Compound	Space group	System	Functional	Result
YPtAs	P63/mmc	-	r²SCAN	plasma energy 3.0 eV; root mean square Fermi speed 0.54 ×10⁶ m/s; coupling weighted logarithmic mean phonon energy 10 meV; coupling weighted root mean square phonon energy 13 meV; lambda times mean square phonon energy 57 meV²; phonon energy below which half of lambda lies 11 meV
CuLaBaTeSe2	Cmcm, No. 63	-	HSE06 + spin-orbit coupling	undoped Seebeck coefficient with scattering by density of states (900 K) -475 μV/K
Bi3Se4Br	C2/m, No. 12	calculated at 300 K	r²SCAN+rVV10	frequency below which heat is carried (50%) 23 cm-1; frequency below which heat is carried (90%) 72 cm-1
B2 AlRh	-	-	r²SCAN	plasma energy 5.0 eV; root mean square Fermi speed 0.76 ×10⁶ m/s; states of both spins at Fermi level 0.22 per eV per atom; electron phonon coupling lambda 0.12; transport electron phonon coupling 0.10; phonon energy below which half of the transport coupling lies 20 meV